Simulation summary

| Formula | Symmetry | Theory | Remark | Highest zone-center phonon frequency [cm⁻¹] |
|---|---|---|---|---|
| CrCuAl | P4/nmm, No. 129 | PBEsol | without LO-TO splitting | 382 |
| WNi$_3$ | P6$_3$/mmc, No. 194 | PBEsol | without LO-TO splitting | 272 |
| Fe4Co5 | I4/mmm | PET-OMat-S (machine-learned potential) | without LO-TO splitting | 305 |
| CrWCN | P3m1 | MACE-MPA-0 (machine-learned potential) | without LO-TO splitting | 454 |
| Ba$_2$SnTe$_3$ | P$\bar{3}$m1, No. 164 | PBEsol | without LO-TO splitting | 126 |
| MgSc$_2$Hf | R$\bar{3}$m, No. 166 | PBEsol | without LO-TO splitting | 230 |
| Ti$_6$Ir$_5$ | Cmmm, No. 65 | PBEsol | without LO-TO splitting | 322 |
| Sc8InS4 | I4/m | PET-OMat-S (machine-learned potential) | without LO-TO splitting | 389 |
| LaTeO$_4$F | C2/m, No. 12 | SevenNet-0 (machine-learned potential) | without LO-TO splitting | 813 |
| BaRhTeO$_6$ | P312, No. 149 | PBEsol | without LO-TO splitting | 645 |
| NbWPd2Si2 | P21/m | PBEsol | without LO-TO splitting | 421 |
| MgZn$_2$S$_2$Te | Imm2, No. 44 | PBEsol | without LO-TO splitting | 342 |